DFT results

H/Ge(100)-(2×1) at one H per dimer atom, reaction Ge-H* + MoOCl4 → Ge-Cl* + MoHOCl3, 1.28 nm² cell / r2SCAN+rVV10 / length of the new Ge-Cl bond in the product: 2.19 Å